Simulation summary

SevenNet-l3i5+D3(BJ) (machine-learned potential) run on (0001)-oriented GaInO3 surface (R-3, No. 148), 14.1 Å film finished: surface energy = 1.31 J/m^2
PBE run on LaNiZn (P-62m), (10-10) surface, 18.9 Å film finished: workfunction = 2.75 eV
PBE+D2 run on MgZnSi2N4 (Pc) (remark: doubtful: it includes the strain energy of another functional's geometry) finished: ΔH_mix relative to ZnSiN2 (Pna21) and MgSiN2 (Pna21) = -8.827 meV per atom
rev-vdW-DF2 run on PbSnS2 (P21/m), sheet, 3 layers finished: cleavage energy Ecl = 0.48 J/m^2